Within r2SCAN, an O atom (bonded to 2 Ga and 2 Zn; to 2 Ga and 1 Zn without the defect; 2.54 Å from the defect) at interstitial H (charge -1; as H on metal; nearest metals Ga at 1.5 Å, Ga at 2.5 Å, Ga at 2.7 Å, In at 2.9 Å and In at 3.2 Å) in amorphous In-Ga-Zn oxide (In:Ga:Zn = 2:3:1) (remark: not checked against measurements; a learned potential made the glass; usually not the lowest form at this charge; without the cell's charged background, about 0.2 eV higher per unit of positive charge; with the core hole its sign may differ) is found to have an initial-state O 1s binding-energy shift (relative to its element's mean in the defect-free film) of -0.41 eV and an initial-state O 1s binding-energy shift (relative to the same atom without the defect) of -0.31 eV.
Hf at the Al position adjacent to an O vacancy in α-Al2O3 in R-3c (charge -1, spin 1, about C1 symmetry, nucleus: Al with 5 O at 1.88 to 2.02 Å, 3.02 Å from the atom with the most spin) was studied in r2SCAN on HSE06 geometries (remark: the ground state is unsure; the isotropic part lacks core polarization), where its isotropic ²⁷Al hyperfine coupling a equals 63.9 MHz and its axial ²⁷Al hyperfine coupling b (A∥ = a + 2b) equals 4.02 MHz.
Within r2SCAN ΔSCF on HSE06 geometries, a Si atom (bonded to 4 Si at 2.34 to 2.37 Å; 2.6 Å from the defect's centre; 7.5 Å into the Si from the other interface) at interstitial H (charge -1; 7.9 Å into the Si from the interface) in a stack of Si4O5N2 on Si(001) (remark: atoms' shifts narrowly missed their lab check; one small model of the interface; the frozen core made Si's shifts 12% too large in test molecules) is found to have a core-level Si 2p binding-energy shift (relative to the mean line inside the Si without the defect) of -0.56 eV.
A Ga atom (with a share of the trapped electrons; neighbours O at 1.86, 1.89 and 1.90 Å; nearest metal Ga at 2.35 Å; 1.77 Å from the defect) at an O vacancy holding one H (charge -1; as H on metal; the missing O was bonded to 3 Ga; nearest metals Ga at 1.8 Å, Ga at 1.8 Å, Ga at 1.9 Å, Zn at 3.6 Å and Ga at 3.6 Å) in a-Ga-Zn-O (cation ratio Ga:Zn = 5:1) was studied in LAK ΔSCF on r2SCAN geometries (remark: not checked against measurements; a learned potential made the glass; metals trap two of the electrons; without the cell's charged background, about 0.2 eV higher per unit of positive charge), where its core-level Ga 2p binding-energy shift (relative to its element's mean in the defect-free film) equals -0.98 eV.
Within HSE06 on r2SCAN geometries, interstitial W in amorphous LaAlO3 (q = +6 e, Fermi level in mid-gap, arithmetic mean over the global-minimum sites of the cells) (remark: not checked against measurements; a learned potential made the glass) is found to have a solution energy (against a free W atom) of -6.35 eV.
the gas-phase ligand-exchange reaction ZrCl4 + GeH4 → ZrHCl3 + GeH3Cl was studied in transition-state theory with Eckart tunneling on PBE0-D3(BJ)//ωB97X-D3(BJ) (remark: not checked against measurements), where its log10 of the rate constant in cm³ molecule⁻¹ s⁻¹ (100 °C, high-pressure limit) equals -32.0, its log10 of the rate constant in cm³ molecule⁻¹ s⁻¹ (200 °C, high-pressure limit) equals -28.0, its log10 of the rate constant in cm³ molecule⁻¹ s⁻¹ (300 °C, high-pressure limit) equals -25.3 and its log10 of the rate constant in cm³ molecule⁻¹ s⁻¹ (400 °C, high-pressure limit) equals -23.4.
Within r2SCAN, Al at the Si position adjacent to F at an interstitial site in quartz (SiO2) in P3221 (spin-polarized, total moment 0 μB at charge state 0 and 1 μB at charge state -1) (remark: the same atoms are lower as another defect; a lower electronic state was found; one vibration describes it poorly; such values missed their lab check) is found to have a Huang Rhys factor (charge 0, from the geometry of charge -1) of 30, an effective phonon energy (charge 0, along the 0/-1 configuration coordinate) of 50 meV, a Huang Rhys factor (charge -1, from the geometry of charge 0) of 87 and an effective phonon energy (charge -1, along the 0/-1 configuration coordinate) of 47 meV.
the sublimation 1/3 Ag3(C5BrF6N2)3(s) → AgBrC5F6N2(g) (C5BrF6N2 has SMILES FC(F)(F)c1n[n-]c(C(F)(F)F)c1Br) (molecular crystal, space group 61 (Pbca), unit cell of 8 formula units) was studied in r2SCAN+rVV10//rev-vdW-DF2 (remark: the same calculation in rev-vdW-DF2 missed its lab check on differences between like compounds), where its static sublimation energy (no vibrations) equals 285.1 kJ/mol and its sublimation enthalpy at 298 K (estimated as the static energy minus 2RT) equals 280.1 kJ/mol.
B at the Al position adjacent to Si at the Al position in w-AlN (charge 0, C1 symmetry, local vibrational mode: the 3rd highest of 3, mostly of atoms other than the defect's B and Si, in a phonon gap) was studied in r2SCAN (remark: its lab check passed, but had no case like this), where its isotope shift of the harmonic wavenumber (¹⁰B in place of ¹¹B at the defect's B) equals 2.7 cm-1 and its isotope shift of the harmonic wavenumber (¹⁵N in place of ¹⁴N at an N 1.60 Å from the defect's B) equals -8.1 cm-1.
Within transition-state theory on PBEsol with r2SCAN+rVV10's prefactor, a single H atom adsorbed on monolayer MoSe2 (remark: the same calculation in r2SCAN+rVV10 missed its lab check on barriers) is found to have a rate per path of hopping in the easiest direction (25 °C) of 0.00022 s⁻¹, a rate per path of hopping in the easiest direction (100 °C) of 0.55 s⁻¹, a rate per path of hopping in the easiest direction (250 °C) of 4300 s⁻¹ and a rate per path of hopping in the easiest direction (400 °C) of 640000 s⁻¹.
Within a mean-field microkinetic model on RPBE//rev-vdW-DF2 (worse than guessing on published processes), thermal ALD of HfSi on Si-terminated HfSi(210) (axes b < c < a) from HfCp2Cl2, then Si2H6 (doses: 10 Pa for 2 s then 100 Pa for 10 s, with 5 s purges) (remark: this model missed its lab check; the model has no sink for the precursor's carbon, so any that stays limits growth; no growth of HfSi, with solid C favoured; that may be false, as this functional puts deposition too far uphill) is found to have a net Hf growth per cycle (400 °C) of 0.0051 atoms/nm² and a net Si growth per cycle (400 °C) of 0.010 atoms/nm².
B at the Si position adjacent to a N vacancy in sinoite (Si2N2O) (ground-state configuration in each charge state) was studied in HSE06 (remark: the pair may not be bound; its two charges lie on unlike sites or axes; not checked against measurements), where its transition level above the valence band top at a hydrostatic volume change of -1.5% (0/-2) equals 5.400 eV, its transition level above the valence band top at a hydrostatic volume change of +1.5% (0/-2) equals 5.204 eV, its transition level above the valence band top at +2% biaxial strain in the (001) plane (0/-2) equals 5.153 eV, its transition level above the valence band top at -1% strain under uniaxial stress along [100] (0/-2) equals 5.349 eV and its transition level above the valence band top at +1% strain under uniaxial stress along [100] (0/-2) equals 5.247 eV.
In on As's site near the interface of HfO2 on In-terminated InAs(001) (8.2 Å into the InAs from interface 1, the upper cation-terminated (001) face of InAs against HfO2, at a site bonded to 4 In, Fermi level at the VBM of InAs, against tetragonal In and grey As) was studied in HSE06 (remark: one site in one model; a hybrid's energy for a metal is a doubtful reference; not checked against measurements), where its formation energy (charge +1) equals 2.35 eV, its formation energy (charge 0) equals 2.58 eV, its formation energy (charge -1) equals 3.16 eV and its formation energy (charge -2) equals 4.04 eV.
Within r2SCAN + T-matrix and Boltzmann transport, Mo on B's site in zinc-blende BP in F-43m (neutral, 1 unpaired electron) (remark: this method missed its lab check; leaves out scattering by the defect's spin or reorientation; rough, as it's largely extrapolated to long waves; rough, as its electronic state depends on the k-points) is found to have a lattice thermal conductivity at 300 K (1e21 defects/cm³) of 38.7 W/(m K).
Within HSE06 on r2SCAN geometries, a Zn atom (bonded to 4 O; 3.56 Å from the defect) at an O vacancy (charge +2; the missing O was bonded to 1 In and 3 Zn; nearest metals Zn at 1.9 Å, Zn at 2.3 Å, In at 2.3 Å, Zn at 2.6 Å and Zn at 2.9 Å) in a-In-Zn-O (cation ratio In:Zn = 1:2) (remark: such values missed their lab check; a learned potential made the glass) is found to have a quadrupole coupling C_Q of ⁶⁷Zn of 20.0 MHz.
Within r2SCAN, an O vacancy with added F near the interface of Al-doped HfO2/SiO2 on Si(001) (0.5 Å into the amorphous SiO2 from interface 2, the first interface of SiO2 with HfO2) (remark: one site in one model; includes a wider rearrangement of the stack; not checked against measurements) is found to have a binding energy (positive if bound) relative to interstitial F 1.5 Å into the amorphous SiO2 (Fermi level at the VBM of Si) of 1.56 eV.
CH2 adsorbed on Al/Cu-terminated η2-CuAl (001) (b < c < a axis convention) was studied in rev-vdW-DF2, where its shortest bond from adsorbate C to surface Al equals 2.03 Å and its longest C-H bond length within the adsorbate equals 1.11 Å.
gaseous LaCl2Br (name: bromodichlorolanthanum) was studied in G0W0@ωB97X-D3(BJ)//ωB97X-D3(BJ) (remark: not checked against measurements), where its binding energy of occupied level 1 (counted from the highest, with levels of like energy grouped) equals 10.8 eV, its binding energy of occupied level 2 (counted from the highest, with levels of like energy grouped) equals 11.0 eV, its binding energy of occupied level 3 (counted from the highest, with levels of like energy grouped) equals 11.6 eV, its binding energy of occupied level 4 (counted from the highest, with levels of like energy grouped) equals 11.9 eV, its binding energy of occupied level 5 (counted from the highest, with levels of like energy grouped) equals 12.1 eV and its binding energy of occupied level 6 (counted from the highest, with levels of like energy grouped) equals 12.4 eV.
Na at the Zn position adjacent to Na at the Zn position in zinc blende ZnS in F-43m (ground-state configuration in each charge state) was studied in HSE06 (remark: not checked against measurements), where its relaxation volume (charge 0) equals 23.1 Å³, its slope of the formation energy with tensile biaxial strain in the (001) plane (charge 0, minimum over orientations) equals -135 meV/%, its slope of the formation energy with tensile biaxial strain in the (001) plane (charge 0, maximum over orientations) equals 3 meV/%, its slope of the formation energy with tensile strain under uniaxial stress along [110] (charge 0, minimum over orientations) equals -73 meV/% and its slope of the formation energy with tensile strain under uniaxial stress along [110] (charge 0, maximum over orientations) equals 51 meV/%.
a shorted capacitor of polar (Pca21) Hf0.5Zr0.5O2 (001) between O-ended IrO2(100) electrodes (10 cation planes thick, ordered alloy, rutile IrO2 strained to fit the film, abrupt single-domain model, polarization counted from cubic fluorite) was studied in PBEsol with a finer k-mesh on r2SCAN+rVV10 geometries (remark: the same calculation in r2SCAN+rVV10 missed its lab check; includes any change in the interface's bonding), where its change in the electron barrier on polarization switching (pointing away from the electrode minus toward it) equals 1.87 eV.
gaseous MnCpI was studied in ωB97X-D3(BJ), where its dipole moment equals 3.34 D.
An O atom (bonded to 3 In and 1 Ga at 1.83 to 2.64 Å) in amorphous oxide with a metal composition of In:Ga:Zn = 3:2:1 (undefected host, quenched structure no. 3) was studied in r2SCAN (remark: such values missed their lab check; a learned potential made the glass), where its quadrupole coupling C_Q of ¹⁷O equals 2.93 MHz and its field-gradient asymmetry η equals 0.34.
C at the B position adjacent to Mg at the B position in cubic BN (q = -2) was studied in r2SCAN (remark: such values missed their lab check, which had only other elements), where its initial-state B 1s binding-energy shift from the perfect crystal (one atom 2.0 Å from the defect's centre) equals -1.20 eV, its initial-state B 1s binding-energy shift from the perfect crystal (one atom 2.3 Å from the defect's centre) equals -0.94 eV, its initial-state B 1s binding-energy shift from the perfect crystal (one atom 2.6 Å from the defect's centre) equals -1.83 eV, its initial-state B 1s binding-energy shift from the perfect crystal (one atom 2.7 Å from the defect's centre, the lower in value of 2 sorts there) equals -1.52 eV, its initial-state B 1s binding-energy shift from the perfect crystal (one atom 2.7 Å from the defect's centre, the higher in value of 2 sorts there) equals -0.94 eV and its initial-state B 1s binding-energy shift from the perfect crystal (one atom 3.0 Å from the defect's centre) equals -1.55 eV.
Within r2SCAN+rVV10//rev-vdW-DF2, the reaction Rh(C2H4)2(Cp)* → Rh(C2H4)(Cp)* + C2H4* on Rh(111) precovered with 12.7 H per nm² (1.57 nm² surface supercell) (remark: the same calculation in rev-vdW-DF2 missed its lab check on clean surfaces' barriers; any barrier to entering the layer is left out; only an estimate, as no saddle converged; the slab's lower magnetic state isn't used) is found to have an energy of the transition state relative to the gas-phase reactant of -0.07 eV.
Within BEEF-vdW on rev-vdW-DF2 geometries, an ordered monolayer of the phosphonic acid C6H7O3P (R-PO(OH)2 → RPO3H* + ½ H2, R = phenyl) on pristine (111) facet of Ir (packing density 4.49 molecules/nm², 2 per supercell) (remark: this kind of calculation missed its lab check; such changes were mostly too negative) is found to have a change in work function on coating of -2.37 eV.
Within r2SCAN on HSE06 geometries, B at the Mg position adjacent to H at an interstitial site in MgO in Fm-3m (charge +1, spin 1/2, about Cs symmetry, nucleus: O with 5 Mg at 1.99 to 2.07 Å, 2.79 Å from the atom with the most spin, mean of 2 alike) (remark: this charge is never the stable one) is found to have a quadrupole coupling eQVzz/h of ¹⁷O of 1.16 MHz and a net spin on the atom (in its Voronoi cell) of 0.026 electrons.
Within HISS, O interstitial near the amorphous Al2O3/amorphous SiO2 interface (a-SiO2 side, 0.1 Å from interface 2, nearest neighbors 1 Al and 1 O (q = +1), 3 Al (q = -2)) (remark: one site in one model; the same calculation in HSE06 missed its lab check) is found to have an effective correlation energy U (charge -1) of -1.09 eV.
Within LAK with a full core hole on r2SCAN geometries, an O atom (neighbours Ga at 1.84 Å (which has 4 O), Ga at 1.91 Å (4 O), Ga at 2.01 Å (3 O); 2.95 Å from the defect) at an O vacancy (charge 0; the missing O was bonded to 3 Ga; nearest metals Ga at 1.4 Å, Ga at 1.5 Å, Ga at 2.3 Å, Ga at 3.3 Å and Ga at 3.3 Å) in amorphous form of Ga2O3 (1 eV broadening applied, energy calibrant: measured ZnO peak) (remark: not checked against measurements; a learned potential made the glass) is found to have a peak cross-section of the O K-edge absorption (1st of 3 peaks) of 1.26 Mb, a peak cross-section of the O K-edge absorption (2nd of 3 peaks) of 0.66 Mb and a peak cross-section of the O K-edge absorption (3rd of 3 peaks) of 0.64 Mb.
A Ga atom (bonded to 4 O; 3.33 Å from the defect) at an O vacancy (charge +2; the missing O was bonded to 1 Ga and 2 Zn; nearest metals Zn at 1.7 Å, Ga at 2.6 Å, Zn at 3.1 Å, Zn at 3.2 Å and Ga at 3.3 Å) in a-Ga-Zn-O (cation ratio Ga:Zn = 1:2) was studied in r2SCAN (remark: such values missed their lab check; a learned potential made the glass), where its quadrupole coupling C_Q of ⁷¹Ga equals 18.3 MHz and its field-gradient asymmetry η equals 0.61.
the protolytic elimination of CH4 from Ta(CH3)3Cl2 + CH3SH to form Ta(CH3S)(CH3)2Cl2 in the gas phase was studied in transition-state theory with Eckart tunneling on r2SCAN-D4//ωB97X-D3(BJ) (remark: the same calculation in ωB97M-V missed its lab check on rates), where its log10 of the rate constant in cm³ molecule⁻¹ s⁻¹ (100 °C, high-pressure limit) equals -22.3, its log10 of the rate constant in cm³ molecule⁻¹ s⁻¹ (200 °C, high-pressure limit) equals -20.9, its log10 of the rate constant in cm³ molecule⁻¹ s⁻¹ (300 °C, high-pressure limit) equals -19.8 and its log10 of the rate constant in cm³ molecule⁻¹ s⁻¹ (400 °C, high-pressure limit) equals -19.1.
the reaction NiCp(NO)* → Ni(Cp)* + NO* on Ni/Si-terminated NiSi(111) precovered with 2.6 Si per nm² (1.16 nm² surface supercell) was studied in rev-vdW-DF2 (remark: this method missed its lab check on clean surfaces' barriers), where its energy of the transition state relative to the gas-phase reactant equals -1.65 eV and its energy of the transition state less that on the clean surface, both relative to the gas equals 0.85 eV.
Within r2SCAN-D4//ωB97X-D3(BJ), the gas-phase ion-pair formation e⁻ + SiCl3(iPr-amd) → SiCl2(iPr-amd)⁺ + Cl⁻ + e⁻ (iPr-amd: N,N'-diisopropylacetamidinato) (remark: not checked against measurements) is found to have a thermochemical threshold energy at 0 K of 5.49 eV.